Simulation summary

r2SCAN ΔSCF on HSE06 geometries gives an O atom (bonded to 2 Al at 1.85 to 1.90 Å and 1 Ga at 1.92 Å; 4.5 Å from the defect's centre; 0.8 Å into the amorphous Al2O3 from the interface at the Ga face (0001) of GaN) at an N vacancy (charge +1; 1.5 Å into the GaN from the interface at the Ga face (0001) of GaN) in a stack of (0001) GaN capped with Al2O3 (remark: atoms' shifts narrowly missed their lab check; one small model of the interface; the glass has partly ordered; includes a wider rearrangement of the stack; atoms move off their sites) an O 1s binding energy shift with respect to the same atom without the defect of 0.09 eV.